thermal ALD of IrAl on Al/Ir-terminated IrAl(110) from IrCp(CO)2, then AlI3, then H2, doses: 10 Pa for 2 s then 100 Pa for 10 s then 100 Pa for 10 s, with 5 s purges by a mean-field microkinetic model on optB88-vdW//rev-vdW-DF2 (worse than guessing on published processes) (remark: this model missed its lab check; the model has no sink for the precursor's carbon, so any that stays limits growth; self-limited growth, with solid C favoured) → net Al growth per cycle (400 °C) 3.8 atoms/nm², net Ir growth per cycle (400 °C) 3.8 atoms/nm²
4H-silicon carbide in P6₃mc, Cl_C, 4H polytype, charge -1, on the C site with 4 Si at 1.88 to 1.90 Å, atom: Cl with 4 Si at 2.19 to 2.65 Å, part of the defect by r2SCAN meta-GGA → Bader charge of Cl (ground state) -0.88 e
*CH₃NH₂ → *CH₃NH + *H over Mo(321) by rev-vdW-DF2 (remark: not checked against measurements) → reaction energy (each species adsorbed separately) -1.25 eV
Si(100)-(2×1) passivated with one H per dimer atom (two per dimer), etch step (*O)2(*SiH)SiH + HCl(g) → (*O)2SiHCl + *SiH2 (HCl breaking the Si-Si dimer bond; O inserted in two of its back bonds), simulation cell with a 1.18 nm² cross-section parallel to the surface by transition-state theory on ωB97M-V//r²SCAN+rVV10 (remark: r2SCAN+rVV10 missed its lab check on barriers) → log10 of the rate of crossing the barrier in s⁻¹ (from the gas at 1 Torr, per free site, 25 °C) -18.6, log10 of the rate of crossing the barrier in s⁻¹ (from the gas at 1 Torr, per free site, 250 °C) -9.3, log10 of the rate of crossing the barrier in s⁻¹ (from the gas at 1 Torr, per free site, 600 °C) -4.2, log10 of the rate constant of crossing the barrier in s⁻¹ (from the adsorbed state, 25 °C) -11.4
gaseous ReI5, name: rhenium pentaiodide by B2GP-PLYP-D3(BJ)//ωB97X-D3(BJ) (remark: the singlet is spin-contaminated, so the true gap is probably about twice this) → electronic energy of the singlet relative to the triplet 0.20 eV
gaseous In(NH2)2, name: diamidoindium by ωB97M-V without VV10//ωB97X-D3(BJ) → dipole moment 0.90 D
amorphous InGaZnO4, O atom (bonded to 2 In, 1 Ga and 1 Zn; 3.43 Å from the defect) at an O vacancy holding two H (charge +2; as one H on metal and a hydroxyl; the missing O was bonded to 1 In, 1 Ga and 1 Zn; nearest metals Zn at 1.9 Å, Ga at 2.0 Å, In at 2.5 Å, Ga at 2.7 Å and Ga at 3.1 Å) by r2SCAN meta-GGA (remark: not checked against measurements; a learned potential made the glass; without the cell's charged background, about 0.2 eV higher per unit of positive charge; with the core hole its sign may differ) → initial-state O 1s binding-energy shift (relative to its element's mean in the defect-free film) 0.11 eV, initial-state O 1s binding-energy shift (relative to the same atom without the defect) 0.06 eV
a-InGaZnO (In:Ga:Zn = 1:1:4), O atom (bonded to 2 In and 1 Zn; 3.03 Å from the defect) at an O vacancy holding one H (charge +1; as H on metal; the missing O was bonded to 1 In, 1 Ga and 1 Zn; nearest metals In at 1.8 Å, Zn at 2.5 Å, Ga at 2.6 Å, In at 3.2 Å and Zn at 3.4 Å) by LAK on r²SCAN geometries (remark: such values missed their lab check; a learned potential made the glass) → quadrupole coupling C_Q of ¹⁷O 3.73 MHz
conversion of surface-bound cyclo[C(CHCH₂)CHCHCHCH] to cyclo[C(CHCH)CHCHCHCH] by O adatoms, with OH* as co-product, on Ir(211) by rev-vdW-DF2 (remark: not checked against measurements) → reaction energy (each species adsorbed separately) 0.37 eV
amorphous In-Ga-Zn oxide (In:Ga:Zn = 3:1:2), H atom (of a hydroxyl; nearest O at 0.973 and 2.07 Å; its O has In at 2.13 Å (which has 5 O), In at 2.16 Å (6 O)) at interstitial H (charge +1; as a hydroxyl; nearest metals In at 2.6 Å, In at 2.7 Å, Ga at 2.9 Å, In at 3.0 Å and Ga at 3.1 Å) by r2SCAN meta-GGA (remark: such values missed their lab check, which had only other elements; a learned potential made the glass) → quadrupole coupling C_Q of ²H 0.272 MHz, field-gradient asymmetry η 0.04
Ru₂Al₃ in I4/mmm, random substitution of ruthenium by aluminum, 30% of Ru sites, equivalent to 12.0 per 100 total lattice sites by DFT (PBEsol) → shortest distance from Ru to the nearest Ru 2.99 Å, shortest distance from Ru to the nearest Al 2.45 Å, shortest distance from Al to the nearest Al 2.52 Å
gaseous FeCl(CO)3, name: tricarbonylchloroiron by ωB97M-V//ωB97X-D3(BJ) (remark: a ground state's spin is unsure) → electronic energy of the quartet relative to the doublet -0.09 eV